DFT results

| Crystal | Symmetry | System | Theory | Result |
|---|---|---|---|---|
| Ru4PdNi3Si4 | Pm | +1% uniaxial strain along [010], other dimensions held | r2SCAN meta-GGA | density of states within about 0.4 eV of the Fermi level 0.678 states/eV per atom; energy relative to the unstrained cell 1.351 meV/atom; uniaxial stress, positive in tension 3.733 GPa |
| zirconium titanium tin sulfide ZrTi2SnS8 | C2/m | - | PBE+D3(BJ) | density of states within about 0.4 eV of the Fermi level 0.155 states/eV per atom |